Computed values

r²SCAN gives Zr$_6$CuP$_2$ in #189 a reflectance (450 nm) of 50 %, a reflectance (550 nm) of 54 %, a reflectance (633 nm) of 55 % and a reflectance (650 nm) of 55 %.

r2SCAN+U+rVV10 gives TlAgCo$_2$Br$_6$ in #15 an electrons per atom (filled shells, Tl 6s) of 2.0, a band centre from the valence band top (filled shells, Tl 6s) of -3.65 eV, an electrons per atom (filled shells, Tl 6p) of 0.8, an electrons per atom (filled shells, Ag 4d) of 9.9, a band centre from the valence band top (filled shells, Ag 4d) of -1.98 eV and an electrons per atom (filled shells, Co 3d) of 7.3.

r2SCAN+U predicts that Ra2FePaO6 in Fm-3m has a magnetic moment of 0.00 μB/atom.

r2SCAN+rVV10 gives KLiPaS$_3$ in #11 a volume of 25.7 Å³/atom.